First-principles data

As measured, unstrained TiH2 (phase not stated) has a band gap of 0 eV (a metal, no gap). At the LDA level, tetragonal TiH$_2$ ((001) plane strained biaxially by +1.6%) shows a calculated band gap of 0.0 eV. At the PET-MAD-S 1.6 (machine-learned potential) level, AuCuSnIn in P3m1 (remark: without LO-TO splitting) shows a highest zone-center phonon of 200 cm⁻¹.